First-principles data

ordered CsBa0.5Ca0.5Sb [P-4m2] / r2SCAN+rVV10 / heat of formation -0.96 eV atom⁻¹
Sr3SnS [Pnma] / PBE / heat of formation -1.13 eV atom⁻¹